Within GGA-PBEsol, Ti3AlC [#221] (ε_[110] = +1.5%, uniaxial) (remark: without LO-TO splitting) is found to have a highest Γ-point phonon frequency of 713 cm-1.